Computed values

Q: What does rev-vdW-DF2 give for an ordered monolayer of C6H6O (R-OH → RO* + H*, R = phenyl, H* on a surface anion) on uncoated hexagonal La2O3 (0001) (3.74 molecules per nm², 2 per cell) (remark: includes a rearrangement of the surface)?
A: The mean number of bonds to the surface is 5 per molecule, the mean bond length from the molecule's O to the surface's La is 2.70 Å and the mean bond length from the molecule's C to the surface's La is 3.27 Å.

Q: What does rev-vdW-DF2 give for an ordered monolayer of the phosphonic acid C7H9O3P (R-PO(OH)2 → RPO3H* + H*, R = benzyl, H* on a surface anion) on anatase-type TiO2 with a clean exposed (101) plane (3.45 molecules per nm², 2 per cell)?
A: The mean number of bonds to the surface is 1.5 per molecule and the mean bond length from the molecule's O to the surface's Ti is 2.02 Å.

Task: estimate the rev-vdW-DF2 result for an ordered monolayer of the amine C6H7N (R-NH2 → RNH2*, R = phenyl) on clean (110) facet of RuAl (3.19 molecules per nm², 2 per cell) (remark: r2SCAN+rVV10's magnetism here may be an artefact; a ring has leant over, and binds through its carbons).
Answer: mean number of bonds to the surface 4 per molecule, mean bond length from the molecule's C to the surface's Ru 2.31 Å, mean bond length from the molecule's N to the surface's Ru 2.27 Å and bond length from the molecule's C to the surface's Al 2.29 Å

Q: What does rev-vdW-DF2 give for an ordered monolayer of the thiol C6H6S (R-SH → RS* + H*, R = phenyl, H* on a surface anion) on clean (110) facet of RuO2 (3.4 molecules per nm², 2 per cell) (remark: r2SCAN+rVV10's magnetism here may be an artefact; without spin, though the layer may be magnetic)?
A: The mean number of bonds to the surface is 1 per molecule and the mean bond length from the molecule's S to the surface's Ru is 2.33 Å.

Task: estimate the rev-vdW-DF2 result for an ordered monolayer of C6H6O (R-OH → RO* + ½ H2, R = phenyl) on bare Cu(100) (3.94 molecules per nm², 2 per cell).
Answer: mean number of bonds to the surface 3 per molecule, mean bond length from the molecule's O to the surface's Cu 2.02 Å and mean bond length from the molecule's C to the surface's Cu 2.44 Å

Q: What does rev-vdW-DF2 give for an ordered monolayer of the carboxylic acid C8H8O2 (R-COOH → RCOO* + ½ H2, R = benzyl) on bare (110)-oriented tantalum surface (3.72 molecules per nm², 2 per cell) (remark: a carboxylate has bent over, and binds through its carbon too)?
A: The mean number of bonds to the surface is 7.5 per molecule, the mean bond length from the molecule's O to the surface's Ta is 2.18 Å and the mean bond length from the molecule's C to the surface's Ta is 2.53 Å.

Task: estimate the rev-vdW-DF2 result for an ordered monolayer of C6H6O (R-OH → RO* + ½ H2, R = phenyl) on bare Pt(111) (5 molecules per nm², 2 per cell).
Answer: mean number of bonds to the surface 1.5 per molecule, mean bond length from the molecule's O to the surface's Pt 2.07 Å and bond length from the molecule's C to the surface's Pt 2.16 Å

Q: What does rev-vdW-DF2 give for an ordered monolayer of the phosphonic acid C6H7O3P (R-PO(OH)2 → RPO3H* + H*, R = phenyl, H* on a surface anion) on β-Ga2O3, clean (010) surface (2.91 molecules per nm², 2 per cell) (remark: protons moved, so the layer isn't quite the equation's product; includes a rearrangement of the surface)?
A: The mean number of bonds to the surface is 2.5 per molecule and the mean bond length from the molecule's O to the surface's Ga is 1.99 Å.

Q: What does rev-vdW-DF2 give for an ordered monolayer of the carboxylic acid C7H6O2 (R-COOH → RCOO* + ½ H2, R = phenyl) on bare (111)-oriented gold surface (4.58 molecules per nm², 2 per cell) (remark: without the herringbone reconstruction)?
A: The mean number of bonds to the surface is 2 per molecule and the mean bond length from the molecule's O to the surface's Au is 2.23 Å.